First-principles data

the homogeneous gas-phase protolytic reaction between W(OH)₂F₄ and H₂O producing W(OH)₃F₃ and HF was studied in PW6B95-D3(BJ)//ωB97X-D3(BJ) (remark: the same calculation in ωB97M-V missed its lab check on transition metals' reaction enthalpies), where its reaction enthalpy at 298 K equals 20.5 kJ/mol. Within PW6B95-D3(BJ)//ωB97X-D3(BJ), the gas-phase reaction Hf(MeCp)2(CH3)2 + Si(OH)(NH2)3 → Hf(OSi(NH2)3)(MeCp)(CH3)2 + MeCpH (second reactant: a molecular model of a silanol on nitride; surface modeled: silicon nitride; MeCpH: 1-methylcyclopentadiene) (remark: not checked against measurements; the new group bends back onto the metal, which a surface may not allow) is found to have a reaction enthalpy at 298 K of -4.2 kJ/mol. Within r2SCAN-D4//ωB97X-D3(BJ), the gas-phase abstraction Si(CH3)3(N(CH3)2) + O → Si(CH2)(CH3)2(N(CH3)2) + OH is found to have a reaction enthalpy at 298 K of -31.6 kJ/mol. the gas-phase ligand exchange Nb((CH3)3CN)(N(CH3)2)3 + BCl3 → Nb((CH3)3CN)(N(CH3)2)2Cl + BCl2N(CH3)2 was studied in PW6B95-D3(BJ)//ωB97X-D3(BJ) (remark: not checked against measurements), where its reaction enthalpy at 298 K equals -167.4 kJ/mol. Within ωB97M-V//ωB97X-D3(BJ), the gas-phase silylation CoCl2 + SiHCl3 → Co(SiCl3)Cl + HCl (remark: not checked against measurements; a ground state's spin is unsure) is found to have a reaction enthalpy at 298 K of 137.7 kJ/mol, a Gibbs energy of reaction at 100 °C and 1 bar of 137.3 kJ/mol, a Gibbs energy of reaction at 200 °C and 1 bar of 137.7 kJ/mol, a Gibbs energy of reaction at 300 °C and 1 bar of 138.1 kJ/mol and a Gibbs energy of reaction at 400 °C and 1 bar of 138.6 kJ/mol. the formation of Mo(BCl₂O)Cl₄ from MoOCl₃ and BCl₃ via gas-phase addition was studied in PW6B95-D3(BJ)//ωB97X-D3(BJ) (remark: not checked against measurements), where its reaction enthalpy at 298 K equals -40.2 kJ/mol. Within CCSD(T)//ωB97X-D3(BJ), the ligand redistribution between BHBr₂ and BH₃ in the gas phase, giving 2 BH₂Br (remark: not checked against measurements) is found to have a reaction enthalpy at 298 K of -12.3 kJ/mol. the gas-phase protolysis Ru(CH3)Cp(CO)2 + CH3CH2OH → Ru(CH3CH2O)Cp(CO)2 + CH4 was studied in ωB97M-V//ωB97X-D3(BJ) (remark: this method missed its lab check on transition metals' reaction enthalpies), where its reaction enthalpy at 298 K equals 4.0 kJ/mol, its Gibbs energy of reaction at 100 °C and 1 bar equals 16.9 kJ/mol, its Gibbs energy of reaction at 200 °C and 1 bar equals 21.2 kJ/mol, its Gibbs energy of reaction at 300 °C and 1 bar equals 25.6 kJ/mol and its Gibbs energy of reaction at 400 °C and 1 bar equals 30.2 kJ/mol. Within CCSD(T)//ωB97X-D3(BJ), the homogeneous gas-phase protolytic reaction between Rh(NH₂)₂Cl and NH₃ producing Rh(NH₂)₃ and HCl (remark: the same calculation in ωB97M-V missed its lab check on transition metals' reaction enthalpies) is found to have a reaction enthalpy at 298 K of 53.4 kJ/mol. Within ωB97M-V//ωB97X-D3(BJ), the ligand-exchange pathway from TaH₃F₂ + SiH₄ to TaH₄F + SiH₃F in the gas phase (remark: not checked against measurements) is found to have a reaction enthalpy at 298 K of 106.5 kJ/mol, a Gibbs energy of reaction at 100 °C and 1 bar of 96.0 kJ/mol, a Gibbs energy of reaction at 200 °C and 1 bar of 93.1 kJ/mol, a Gibbs energy of reaction at 300 °C and 1 bar of 90.3 kJ/mol and a Gibbs energy of reaction at 400 °C and 1 bar of 87.3 kJ/mol. the gas-phase ligand exchange RuH3F2 + SiH4 → RuH4F + SiH3F was studied in r2SCAN-D4//ωB97X-D3(BJ) (remark: not checked against measurements), where its reaction enthalpy at 298 K equals -121.9 kJ/mol. the ligand-exchange pathway from Ti(CH₃)Cl₃ + AlH(CH₃)₂ to TiHCl₃ + Al(CH₃)₃ in the gas phase was studied in PW6B95-D3(BJ)//ωB97X-D3(BJ) (remark: not checked against measurements), where its reaction enthalpy at 298 K equals 18.3 kJ/mol. the gas-phase protolysis Rh(acac)(cod) + HN(CH3)2 → Rh(N(CH3)2)(cod) + Hacac (Hacac: acetylacetone (enol), acac: acetylacetonate, cod: 1,5-cyclooctadiene) was studied in r2SCAN-D4//ωB97X-D3(BJ) (remark: the same calculation in ωB97M-V missed its lab check on transition metals' reaction enthalpies), where its reaction enthalpy at 298 K equals 149.4 kJ/mol. Within r2SCAN-D4//ωB97X-D3(BJ), the gas-phase oxidative addition Rh(EtCp) + HF → RhH(EtCp)F (remark: the same calculation in ωB97M-V missed its lab check on transition metals' reaction enthalpies) is found to have a reaction enthalpy at 298 K of -172.1 kJ/mol. Within r2SCAN-D4//ωB97X-D3(BJ), the gas-phase protolysis Rh(acac)(cod) + H2O2 → Rh(OOH)(cod) + Hacac (Hacac: acetylacetone (enol), acac: acetylacetonate, cod: 1,5-cyclooctadiene) (remark: the same calculation in ωB97M-V missed its lab check on transition metals' reaction enthalpies) is found to have a reaction enthalpy at 298 K of 85.0 kJ/mol. the gas-phase oxidative addition NbHCp2 + H2O → NbH2Cp2(OH) was studied in PW6B95-D3(BJ)//ωB97X-D3(BJ) (remark: the same calculation in ωB97M-V missed its lab check on transition metals' reaction enthalpies), where its reaction enthalpy at 298 K equals -83.1 kJ/mol. the homogeneous gas-phase protolytic reaction between MoOCl₄ and CH₃SH producing MoO(CH₃S)Cl₃ and HCl was studied in r2SCAN-D4//ωB97X-D3(BJ) (remark: the same calculation in ωB97M-V missed its lab check on transition metals' reaction enthalpies), where its reaction enthalpy at 298 K equals -7.1 kJ/mol. Ir(acac)(CO) + PH₃ → IrH(acac)(PH₂)(CO) (gas-phase oxidative addition) (acac: acetylacetonate) was studied in r2SCAN-D4//ωB97X-D3(BJ) (remark: the same calculation in ωB97M-V missed its lab check on transition metals' reaction enthalpies), where its reaction enthalpy at 298 K equals -216.7 kJ/mol. Within ωB97M-V//ωB97X-D3(BJ), the ligand-exchange pathway from SiH₃N(CH₃)₂ + TiCl₄ to SiH₂ClN(CH₃)₂ + TiHCl₃ in the gas phase (remark: not checked against measurements) is found to have a reaction enthalpy at 298 K of 45.9 kJ/mol, a Gibbs energy of reaction at 100 °C and 1 bar of 42.1 kJ/mol, a Gibbs energy of reaction at 200 °C and 1 bar of 41.4 kJ/mol, a Gibbs energy of reaction at 300 °C and 1 bar of 40.7 kJ/mol and a Gibbs energy of reaction at 400 °C and 1 bar of 40.0 kJ/mol. Within ωB97M-V//ωB97X-D3(BJ), the gas-phase protolysis ScHCl2 + H2 → ScH2Cl + HCl (remark: this method missed its lab check on transition metals' reaction enthalpies) is found to have a reaction enthalpy at 298 K of 210.5 kJ/mol, a Gibbs energy of reaction at 100 °C and 1 bar of 202.3 kJ/mol, a Gibbs energy of reaction at 200 °C and 1 bar of 200.1 kJ/mol, a Gibbs energy of reaction at 300 °C and 1 bar of 197.9 kJ/mol and a Gibbs energy of reaction at 400 °C and 1 bar of 195.8 kJ/mol. the ligand-exchange pathway from AlH₂(C₂H₅) + SiH₄ to AlH₃ + SiH₃CH₂CH₃ in the gas phase was studied in PW6B95-D3(BJ)//ωB97X-D3(BJ) (remark: not checked against measurements), where its reaction enthalpy at 298 K equals -2.2 kJ/mol. Within ωB97M-V//ωB97X-D3(BJ), the gas-phase ligand exchange SiHCl3 + BBr3 → SiBrCl3 + BHBr2 (remark: not checked against measurements) is found to have a reaction enthalpy at 298 K of -19.0 kJ/mol, a Gibbs energy of reaction at 100 °C and 1 bar of -21.5 kJ/mol, a Gibbs energy of reaction at 200 °C and 1 bar of -22.1 kJ/mol, a Gibbs energy of reaction at 300 °C and 1 bar of -22.7 kJ/mol and a Gibbs energy of reaction at 400 °C and 1 bar of -23.3 kJ/mol. Within PW6B95-D3(BJ)//ωB97X-D3(BJ), the gas-phase ligand exchange TaF5 + SiCl(CH3)3 → TaClF4 + SiF(CH3)3 (remark: not checked against measurements) is found to have a reaction enthalpy at 298 K of -11.9 kJ/mol. Within PW6B95-D3(BJ)//ωB97X-D3(BJ), the homogeneous gas-phase protolytic reaction between SiH₂I₂ and (CH₃)₃CNH₂ producing SiHI₂NHC(CH₃)₃ and H₂ is found to have a reaction enthalpy at 298 K of -62.3 kJ/mol. Within PBE0-D3(BJ)//ωB97X-D3(BJ), the gas-phase protolysis YCl3 + HN(CH3)2 → Y(N(CH3)2)Cl2 + HCl (remark: the same calculation in ωB97M-V missed its lab check on transition metals' reaction enthalpies) is found to have a reaction enthalpy at 298 K of 104.5 kJ/mol. the gas-phase protolysis SiBr4 + H2O2 → SiBr3OOH + HBr was studied in r2SCAN-D4//ωB97X-D3(BJ), where its reaction enthalpy at 298 K equals -15.9 kJ/mol. the gas-phase abstraction ScCp2Cl + SiCl3 → ScCp2 + SiCl4 was studied in PW6B95-D3(BJ)//ωB97X-D3(BJ) (remark: the same calculation in ωB97M-V missed its lab check on transition metals' reaction enthalpies), where its reaction enthalpy at 298 K equals 34.7 kJ/mol. the gas-phase protolysis RhF6 + HCOOH → Rh(HCOO)F5 + HF was studied in r2SCAN-D4//ωB97X-D3(BJ) (remark: the same calculation in ωB97M-V missed its lab check on transition metals' reaction enthalpies; a species has a lower, rearranged form), where its reaction enthalpy at 298 K equals -23.4 kJ/mol. the gas-phase abstraction Co(tmeda)Cl2 + CH3 → Co(CH3N(CH2)CH2CH2N(CH3)CH3)Cl2 + CH4 (tmeda: tetramethylethylenediamine) was studied in PBE0-D3(BJ)//ωB97X-D3(BJ) (remark: the same calculation in ωB97M-V missed its lab check on transition metals' reaction enthalpies; spin-contaminated), where its reaction enthalpy at 298 K equals -78.5 kJ/mol. Within r2SCAN-D4//ωB97X-D3(BJ), the gas-phase ligand exchange AlF3 + Al(N(CH3)2)3 → Al(N(CH3)2)F2 + Al(N(CH3)2)2F (remark: not checked against measurements) is found to have a reaction enthalpy at 298 K of -25.8 kJ/mol. the gas-phase ligand exchange Sc(MeCp)3 + Al(CH3)3 → Sc(MeCp)2(CH3) + Al(MeCp)(CH3)2 was studied in ωB97M-V//ωB97X-D3(BJ) (remark: not checked against measurements), where its reaction enthalpy at 298 K equals 47.7 kJ/mol, its Gibbs energy of reaction at 100 °C and 1 bar equals 37.3 kJ/mol, its Gibbs energy of reaction at 200 °C and 1 bar equals 34.1 kJ/mol, its Gibbs energy of reaction at 300 °C and 1 bar equals 30.8 kJ/mol and its Gibbs energy of reaction at 400 °C and 1 bar equals 27.4 kJ/mol. the bimolecular oxidative-addition reaction between RhCl(CO)(g) and Cl₂(g) producing RhCl₃(CO)(g) was studied in PBE0-D3(BJ)//ωB97X-D3(BJ) (remark: the same calculation in ωB97M-V missed its lab check on transition metals' reaction enthalpies), where its reaction enthalpy at 298 K equals -201.0 kJ/mol.